formula & system & method & remark & result \\
\hline
the reaction N2H4* → 2 NH2* on Ir(111) precovered with 1.9 (EtCp) per nm² & 1.61 nm² cell & optB88-vdW//rev-vdW-DF2 & the same calculation in rev-vdW-DF2 missed its lab check on clean surfaces' barriers & activation barrier from the adsorbed reactant 0.41 eV; reverse activation barrier from the separately adsorbed products 1.34 eV \\
surface reaction N$_2$O_ads → NO_ads + N_ads on Ru(0001) with 5.9 × 10¹⁴ cm⁻² of preadsorbed CH$_3$ & surface cell area 1.02 nm² & optB88-vdW//rev-vdW-DF2 & the same calculation in rev-vdW-DF2 missed its lab check on clean surfaces' barriers & activation barrier from the adsorbed reactant 0.25 eV; reverse activation barrier from the separately adsorbed products 2.28 eV; energy of the transition state relative to the gas-phase reactant -1.07 eV; energy of the transition state less that on the clean surface, both relative to the gas 0.08 eV \\
bond cleavage in adsorbed CH$_2$CCH$_2$ yielding CH$_2$CCH* + H* on the Mo/Si termination of tetragonal MoSi$_2$(110) & - & r²SCAN+rVV10//rev-vdW-DF2 & the same calculation in rev-vdW-DF2 missed its lab check & activation barrier from the adsorbed reactant 0.68 eV; energy of the transition state relative to the gas-phase reactant -1.95 eV \\
RuAl(110), Al/Ru-terminated: cyclo[CH$_2$CH$_2$CH$_2$CH$_2$CH$_2$]* → cyclo[CH$_2$CH$_2$CH$_2$CH$_2$CH]* + H* & - & r²SCAN+rVV10//rev-vdW-DF2 & the same calculation in rev-vdW-DF2 missed its lab check; the slab's lower magnetic state isn't used & activation barrier from the adsorbed reactant 0.68 eV; energy of the transition state relative to the gas-phase reactant -0.14 eV \\
CCHCHCHC(a) → CCHCHCC(a) + H(a) on the Si-terminated (110) face of Mo$_5$Si$_3$ & - & rev-vdW-DF2 & this method missed its lab check; the barrier may be too low, as DFT didn't follow the whole path; a much lower path may exist & activation barrier from the adsorbed reactant 1.50 eV \\
dissociation step *(CH3)2NNH2 → *N(CH3)2 + *NH2 on O/Mo(110) with 10.7 O atoms per nm² already on the surface & periodic surface cell of 1.12 square nanometres & RPBE//rev-vdW-DF2 & the layer rearranges into a higher form than its reference, and a lower one may exist; the layer has a lower arrangement that the search missed & activation barrier from the adsorbed reactant 0.83 eV \\
the reaction RhCl(CO)2* → RhCl(CO)* + CO* on Rh(211) precovered with 5.6 Cl per nm² & 1.07 nm² cell & RPBE//rev-vdW-DF2 & the layer rearranges into a higher form than its reference, and a lower one may exist & activation barrier from the adsorbed reactant 0.59 eV; energy of the transition state less that on the clean surface, both relative to the gas 2.25 eV \\
reaction AlH2(EtCp)* → AlH2* + (EtCp)* on Al-terminated Ni2Al3(10-11) & - & optB88-vdW//rev-vdW-DF2 & the same calculation in rev-vdW-DF2 missed its lab check; an adsorbate's ring lies on the surface, and has nearly left its metal & activation barrier from the adsorbed reactant 0.43 eV \\
reaction Ni(iPr-amd)2* → Ni(CH3CH(CH3)NC(CH3)NC(CH3)CH3)(iPr-amd)* + H* on Al/Ni-terminated NiAl(110) precovered with 0.6 iPr-amd per nm² & 1.64 nm² cell, iPr-amd: N,N'-diisopropylacetamidinate & optB88-vdW//rev-vdW-DF2 & the same calculation in rev-vdW-DF2 missed its lab check on clean surfaces' barriers; the layer rearranges into a higher form than its reference, and a lower one may exist & activation barrier from the adsorbed reactant 1.47 eV \\
decomposition of surface-bound CH$_3$N(CH$_3$)NH to surface-bound CH$_3$N(CH$_2$)NH and hydrogen adatom on Pt(111) & - & rev-vdW-DF2 & this method missed its lab check; the barrier may be too low, as DFT didn't follow the whole path & activation barrier from the adsorbed reactant 0.94 eV \\
reaction HMe-amd* → Me-amd* + H* on Co(0001) & HMe-amd: N,N'-dimethylacetamidine, Me-amd: N,N'-dimethylacetamidinate & optB88-vdW//rev-vdW-DF2 & the same calculation in rev-vdW-DF2 missed its lab check & activation barrier from the adsorbed reactant 0.52 eV; energy of the transition state relative to the gas-phase reactant -1.00 eV \\
CCCHCCF* dissociating to CCCHCC* + F* on Al/Cu-terminated θ-CuAl$_2$(101) & - & r²SCAN+rVV10//rev-vdW-DF2 & the same calculation in rev-vdW-DF2 missed its lab check & activation barrier from the adsorbed reactant 0.49 eV \\
reaction Al(CH3)(Cp)* → Al(Cp)* + CH3* on Al/Cu-terminated η2-CuAl(001) (axes b < c < a) & - & r²SCAN+rVV10//rev-vdW-DF2 & the same calculation in rev-vdW-DF2 missed its lab check & activation barrier from the adsorbed reactant 0.31 eV \\
scission of Al(CH$_3$)ClI* into AlClI* and CH$_3$* on Al-terminated ZrAl$_3$ (110) in the D0₂₃ (ZrAl3-type) structure & - & rev-vdW-DF2 & this method missed its lab check & activation barrier from the adsorbed reactant 0.24 eV; energy of the transition state relative to the gas-phase reactant -1.78 eV \\
the reaction Mo(cyclo[CCHCHCHCH])(Cp)* → Mo(Cp)* + cyclo[CCHCHCHCH]* on Mo/N-terminated β-Mo2N(001) & - & RPBE//rev-vdW-DF2 & an adsorbate's ring lies on the surface, and has nearly left its metal; the saddle has no imaginary mode on a rigid slab; the barrier may be too low, as DFT didn't follow the whole path; the barrier may be far too high, as the path may not begin at the reactant's lowest pose & activation barrier from the adsorbed reactant 1.08 eV \\
AlH(CH$_3$)$_2$* → Al(CH$_3$)$_2$* + H* on Cl-precovered, Al-terminated Al$_3$Ti(110) (10.0 Cl/nm²) & surface cell area 1.4 nm² & rev-vdW-DF2 & this method missed its lab check on clean surfaces' barriers; the surface itself rearranges; an adsorbed state may be short-lived; the layer has a lower arrangement that the search missed; the barrier may be far too high, as the path may not begin at the reactant's lowest pose; the saddle has no imaginary mode on a rigid slab; may include a further rebuilding of the surface & activation barrier from the adsorbed reactant 0.41 eV \\
reaction Ni(CH2CHCH2)(Cp)* → Ni(Cp)* + CH2CHCH2* on Ni/Si-terminated NiSi(111) precovered with 3.5 CH3 per nm² & surface cell area 1.16 nm² & optB88-vdW//rev-vdW-DF2 & the same calculation in rev-vdW-DF2 missed its lab check on clean surfaces' barriers; the layer rearranges into a higher form than its reference, and a lower one may exist; DFT didn't follow the whole path & activation barrier from the adsorbed reactant 0.44 eV; energy of the transition state relative to the gas-phase reactant -0.89 eV \\
surface reaction cyclo[C(CH$_2$CH$_3$)(SiI$_2$)CHCHCHCH](ads) → EtCp(ads) + SiI$_2$(ads) on CoSi$_2$(110) with mixed Co/Si termination & - & RPBE//rev-vdW-DF2 & - & activation barrier from the adsorbed reactant 0.36 eV \\
reaction HfHCp(NH)* → HfH(Cp)* + NH* on Hf/N-terminated HfN(100) & - & rev-vdW-DF2 & this method missed its lab check & activation barrier from the adsorbed reactant 2.34 eV \\
reaction SiHCl$_3$* → SiHCl$_2$* + Cl* on Si-terminated TaSi$_2$(10$\bar{1}$2) precovered with 7.9 Cl per nm² & surface cell area 1.53 nm² & RPBE//rev-vdW-DF2 & the surface itself rearranges; the layer rearranges into a lower form than its reference; the layer has a lower arrangement that the search missed; counts from the reactant's rearranged layer; the top may be too high, as its layer is in a higher form than the reactant's; may include a further rebuilding of the surface; the reactant is unbound in this method, so this means little & activation barrier from the adsorbed reactant 2.92 eV \\
reaction Sc(CH3C(O)CHC(CH2)O)(acac)2* → Sc(acac)2* + CH3C(O)CHC(CH2)O* on Sc/Si-terminated ScSi(010) (axes c < a < b) & acac: acetylacetonate & RPBE//rev-vdW-DF2 & the saddle has no imaginary mode on a rigid slab & activation barrier from the adsorbed reactant 0.62 eV \\
the reaction Sc(MeCp)3* → Sc(cyclo[C(CH2)CHCHCHCH])(MeCp)2* + H* on Al/Sc-terminated Al3Sc(111) precovered with 2.0 (MeCp) per nm² & 2.03 nm² cell & optB88-vdW//rev-vdW-DF2 & the same calculation in rev-vdW-DF2 missed its lab check on clean surfaces' barriers; the surface itself rearranges & activation barrier from the adsorbed reactant 1.00 eV; energy of the transition state less that on the clean surface, both relative to the gas 0.14 eV \\
reaction Hf(N(CH3)2)(Cp)* → Hf(N(CH3)2)* + (Cp)* on Si-terminated HfSi(210) (axes b < c < a) & - & RPBE//rev-vdW-DF2 & the saddle has no imaginary mode on a rigid slab; a much lower path may exist & activation barrier from the adsorbed reactant 2.28 eV \\